Within DFT (LDA), CsRbOsO₄ (space group I4̄, tetragonal) (remark: doubtful) is found to have a harmonic mean of the directional hole effective masses of 9.181 m₀.
RbSc₂F₇ (space group Cmmm, orthorhombic) was studied in rSCAN (remark: doubtful), where its harmonic mean of the directional hole effective masses equals 4.607 m₀.
Within DFT (r2SCAN), KCaClBr₂ (space group Cmcm, orthorhombic) is found to have a harmonic mean of the directional hole effective masses of 1.400 m₀.
Within PBEsol+D3, LiAuBr2 (space group R-3m) (remark: doubtful: it relaxed to a cell whose proportions differ from the given one's by over 8%) is found to have a harmonic mean of the directional hole effective masses of 1.105 m₀.